DFT results

DFT (r2SCAN) run on Nb4N5 (I4/m) finished: pressure derivative of the highest mode frequency = 4.0 cm-1/GPa, −d ln ω_max/d ln V = 1.78, minimum of −∂ln ωi/∂ln V over modes with ωi ≥ 50 cm-1 = -0.09, K = 287 GPa